According to r²SCAN, P on the C site neighboring the N interstitial in 4H-carborundum (4H polytype, charge 0, on the C site with 4 Si at 1.88 to 1.90 Å, atom: P with 4 Si at 2.13 to 2.16 Å, part of the defect) has a QTAIM atomic charge of P in the ground state of -2.00 e.